{"compound": "In2Ni", "space_group": "Fm-3m", "method": "AM05", "formation energy [eV per atom]": 0.0}